Simulation summary

With r²SCAN, we obtain for ordered Mg0.6Cd0.4O (space group P21/m) a volume of 10.8 Å3/atom.